Simulation summary

* Cs4BaSr3Bi4 (I-42m, no. 121), (001) biaxial strain, ε = -1.6%: DFT (r2SCAN) (remark: without LO-TO splitting) highest-frequency Γ mode without LO–TO splitting 136 cm^-1
* CuCdAlS3 (Cm), +2% biaxial strain in the (001) plane, other dimensions held: DFT-PBEsol (remark: without LO-TO splitting) highest-frequency Γ mode without LO–TO splitting 443 cm^-1